Simulation summary

## O vacancy near the o-Hf0.5Zr0.5O2(100)/a-SiO2 interface, 1.8 Å into the amorphous SiO2 from interface 1, total charge 0, reaction: Si-Si + HF → Si-F + H-Si
r²SCAN results
remark: one path at one site in one model; an end point may not be fully relaxed; may include a change elsewhere in the stack; the path dips below its end; the products have a lower arrangement; not checked against measurements
reverse barrier: 1.71 eV
EFS − EIS: -0.08 eV

## Ge dangling bond with mixed back-bonding (two Si, one Ge) near SiO2-covered relaxed Si0.75Ge0.25(001), 0.9 Å into the Si0.75Ge0.25 from interface 1, total charge 0, reaction: Ge• + NH3 → Ge-NH2 + H
HISS results
remark: one path at one site in one model; the bonds that change differ from those named; the released atom ends up bonded, not free; not checked against measurements
reverse barrier: 0.12 eV

## β-Ga2O3(010), hydroxylated, terminal OH 5.8 nm⁻², bridging OH 5.8 nm⁻², reaction O-Ga(NMe2)2* + H2O → O-Ga(NMe2)(OH)* + HNMe2 (co-reactant's ligand exchange; following O-H* + Ga(NMe2)3 → O-Ga(NMe2)2* + HNMe2; the grafted Ga is bonded to one O and one OH of the surface), slab model with a 1.37 nm² lateral cell
RPBE//r2SCAN+rVV10 results
remark: r2SCAN+rVV10 missed its lab check on barriers; a higher saddle may lie on the way; the saddle covers only a later part of the step; the saddle covers only part of the step
reverse reaction barrier relative to the adsorbed product state: 0.53 eV

## silicon dangling bond with two Si neighbors and one O neighbor, near the interface of a HfO2/SiO2 bilayer on Si(001), 0.6 Å into the Si from interface 1, the upper (001) face of Si against SiO2, total charge +1, reaction: Si-H → bare Si + H in a nearby bond
HISS results
remark: one path at one site in one model; the products have a lower arrangement; the same calculation in HSE06 missed its lab check
reverse barrier: 0.68 eV

## a Si dangling bond (backed by three O) near the interface of SiO2 on Si(001) (model 3), 3.6 Å into the amorphous SiO2 from interface 2, total charge 0, reaction: Si-H + NH3 → Si-NH2 + H2
HSE results
remark: one path at one site in one model; an end point may not be fully relaxed; the products have a lower arrangement; not checked against measurements
reverse barrier: 1.64 eV

## InF3(01-12) slab, ligand transfer F* + SiCl4 → Cl* + SiFCl3, which hands Cl to a top In atom (originally bonded to 6 F; already with 1 Cl in place of as many F), periodic surface cell, 1.17 nm² in area
r2SCAN+rVV10 results
remark: this method missed its lab check on barriers; a lower path may exist; other bonds change too
activation energy of the reverse reaction, measured from the adsorbed products: 1.09 eV

## β-Si3N4(0001) with 6.0 F and 6.0 NH per nm², etch step (*N)2SiF2 + Cl(g) → (*N)SiClF2 + *N• (Cl• breaking the Si-N back bond, from the Si side; once the site has reacted with 1 HF; the site also has a dative bond to *NH2), 1.50 nm² cell
HSE06-D3(BJ)//r2SCAN+rVV10 with a ωB97M-V cluster correction results
remark: r2SCAN+rVV10 missed its lab check on barriers; any barrier to the etchant's arrival is left out; other bonds change too; semilocal DFT tends to lower or remove radicals' barriers; the saddle covers only a later part of the step; the saddle covers only part of the step; the saddle may be that of another motion
reverse barrier: 0.57 eV

## Ge dangling bond back-bonded to two Ge and one O near the HfO2/Ge(001) interface, 0.4 Å into the Ge from interface 2, the lower (001) face of Ge against HfO2, total charge 0, reaction: Ge-H + H2O → Ge-OH + H2
RPBE results
remark: one path at one site in one model; an end point may not be fully relaxed; may include a change elsewhere in the stack; the climb out of an intermediate well exceeds this barrier; more than one step, with one saddle converged; no saddle lies above both ends; not checked against measurements
reverse barrier: 0.42 eV

## Si(111) with one H bonded to every outermost Si atom, etch step (*Si)SiF3 + HF(g) + HF(g) → *SiH + HF(g) + SiF4(g) (HF breaking the last Si-Si back bond, with a second HF as the proton's relay; once the site has reacted with 2 HF), periodic surface cell, 1.15 nm² in area
ωB97M-V//r2SCAN+rVV10 with a CCSD(T) cluster correction results
remark: r2SCAN+rVV10 missed its lab check on barriers; the relay never takes the proton
activation energy of the reverse reaction, measured from the adsorbed products: 3.68 eV

## bare In0.5Ga0.5As(110), etch step *InCl2 + Cl2(g) → *InCl2-Cl + Cl (on 1 As and 1 In), where Cl is shared with In (Cl2 splitting its Cl-Cl bond; once the site has reacted with 2 Cl2), 1.46 nm² cell
HSE06-D3(BJ)//r2SCAN+rVV10 results
remark: not checked against measurements; a barrierless path may exist; a lower path may exist; a surface atom is also pulled from its site; the alloy is an ordered stand-in; the reacting atom has left the lattice; the saddle may be that of another motion
energy barrier of the back reaction from an intermediate: 1.39 eV

## unsaturated bond on a Si atom bonded to three O atoms, close to the interface of SiO2 on Si0.5Ge0.5(001) strained to match Si, 3.6 Å into the amorphous SiO2 from interface 2, total charge 0, reaction: Si-H + HF → Si-F + H2
r²SCAN results
remark: one path at one site in one model; not checked against measurements
reverse barrier: 2.63 eV

## As dangling bond (backed by one Al, one Ga and one In) near the interface of Al2O3 on As-terminated In0.5Ga0.5As(001), 1.0 Å into the In0.5Ga0.5As from interface 2, the lower As-terminated (001) face of In0.5Ga0.5As against Al2O3, total charge 0, reaction: As-H + NH3 → As-NH2 + H2
HISS results
remark: one path at one site in one model; an end point may not be fully relaxed; more than one step, with one saddle converged; the path dips below its end; not checked against measurements
reverse barrier: 0.76 eV

## hydroxylated α-cristobalite SiO2(101) with 4.9 single silanols per nm², reaction O-H* + SiMe3Cl + NH3 → O-SiMe3* + NH3·HCl (first ligand exchange), slab model with a 1.63 nm² lateral cell
rev-vdW-DF2//r2SCAN+rVV10 results
remark: r2SCAN+rVV10 missed its lab check on barriers; a higher saddle may lie on the way; the saddle covers only a later part of the step; the saddle covers only part of the step
reverse reaction barrier relative to the adsorbed product state: 1.23 eV

## regular O atom near the interface of amorphous SiO2 on rutile SnO2(101), 3.7 Å into the amorphous SiO2 from interface 1, total charge +1, reaction: O-H → H on another O, sought towards the channel's middle
r²SCAN results
remark: one path at one site in one model; a higher saddle may be missing; not checked against measurements
reverse barrier: 1.19 eV

## unpassivated AlN(10-10) surface, etch step *AlCl + Cl2(g) → *AlCl-Cl + Cl (on 1 Al), where Cl is shared with Al (Cl2 splitting its Cl-Cl bond; once the site has reacted with 1 Cl2), simulation box with 0.93 nm² in-plane area
r2SCAN+rVV10 results
remark: not checked against measurements; a higher saddle may lie on the way; a lower path may exist; a spin crossing wasn't calculated; the product is barely a minimum; the saddle covers only a later part of the step; the saddle covers only part of the step
reverse barrier: 0.02 eV

## hydroxyl-terminated hexagonal La2O3(0001) with a surface OH density of 10.0 nm⁻², reaction O-AlEt2* + H2O → O-AlEt(OH)* + C2H6 (co-reactant's ligand exchange; following O-H* + AlEt3 → O-AlEt2* + C2H6; the grafted Al is bonded to one O and one OH of the surface), slab model with a 1.20 nm² lateral cell
rev-vdW-DF2//r2SCAN+rVV10 results
remark: r2SCAN+rVV10 missed its lab check on barriers; a higher saddle may lie on the way; the barrier may be largely the molecule's release from another site; the saddle covers only a later part of the step; the saddle covers only part of the step
reverse reaction barrier relative to the adsorbed product state: 2.06 eV

## oxygen vacancy (V_O) in the vicinity of the SiO2/GaN(1-100) interface, 0.7 Å into the amorphous SiO2 from interface 1, total charge 0, reaction: the O vacancy + H2 → 2 H on its cations
r²SCAN results
remark: one path at one site in one model; an end point may not be fully relaxed; more than one step, with one saddle converged; the path dips below its end; the end differs between HSE06 and r2SCAN; not checked against measurements
reverse barrier: 0.70 eV

## W(110) + 0.9 Cl nm⁻² (terrace), etch step *WCl2 + *Cl → WCl3(g) (the W is an adatom, and takes Cl from the terrace), periodic surface cell, 1.13 nm² in area
rev-vdW-DF2//r2SCAN+rVV10 results
remark: not checked against measurements; a higher saddle may lie on the way; its electronic state is in doubt
activation energy of the reverse reaction, measured from the adsorbed products: 0.42 eV

## hydrogen-terminated germanium (111) with one Ge-H bond per top-layer atom, etch step (*Ge)Ge(OH)3 + HF(g) → *GeH + GeF(OH)3(g) (HF breaking the last Ge-Ge back bond; once the site has reacted with 2 H2O), simulation box with 1.25 nm² in-plane area
HSE06-D3(BJ)//r2SCAN+rVV10 with a ωB97M-V cluster correction results
remark: r2SCAN+rVV10 missed its lab check on barriers; may include the relief of strain in an etched pit
activation energy of the reverse reaction starting from the adsorbed products: 2.48 eV

## clean rutile SnO2(110) surface, ligand transfer O* + COF2 → O-COF* + F*, which hands F to a top Sn atom (originally bonded to 5 O), periodic surface cell, 1.29 nm² in area
r2SCAN+rVV10 results
remark: not checked against measurements; a barrierless path may exist; a higher saddle may lie on the way; sensitive to the slab's thickness; the saddle covers only a later part of the step; the saddle covers only part of the step
reverse barrier: 1.70 eV

## missing O atom near the interface of amorphous La2O3 with amorphous HfO2, 0.5 Å into the amorphous HfO2 from interface 1, total charge 0, reaction: the O vacancy + H2 → 2 H on its cations
RPBE results
remark: one path at one site in one model; may include a change elsewhere in the stack; a lower spin state wasn't relaxed; not checked against measurements
reverse barrier: 3.20 eV

## polar-face SiO2/4H-SiC interface with a C adatom dangling bond over a second-layer C, backed by three Si, 0.5 Å into the amorphous SiO2 from interface 1, the Si face, (0001), of 4H-SiC against SiO2, total charge 0, reaction: C• + HF → C-F + H
r²SCAN results
remark: one path at one site in one model; a route with other bond changes is lower; the released atom ends up bonded, not free; an end point may not be fully relaxed; the climb out of an intermediate well exceeds this barrier; more than one step, with one saddle converged; not checked against measurements
reverse barrier: 1.93 eV

## bare Mo(110), reaction Cu(acac)2 → Cu(acac)* + acac* (dissociative adsorption), 1.12 nm² cell
r2SCAN+rVV10 results
remark: this method missed its lab check on barriers; a higher saddle may lie on the way; a lower path may exist; crowded by its periodic images; the saddle covers only a later part of the step; the saddle covers only part of the step; the saddle may be that of another motion
reverse barrier: 0.60 eV

## hydroxylated MgO(111), 13.1 bridging OH/nm², etch step *Mg + *OH + HCl(g) + H2O(g) → *Mg-Cl + H2O(g) + H2O(g) (HCl turning OH into H2O, with H2O as the proton's relay), simulation box with 0.91 nm² in-plane area
r2SCAN+rVV10 results
remark: not checked against measurements; a higher saddle may lie on the way; a lower path may exist; the saddle covers only a later part of the step; the saddle covers only part of the step; the saddle may be that of another motion
activation barrier in the backward direction from an intermediate: 0.46 eV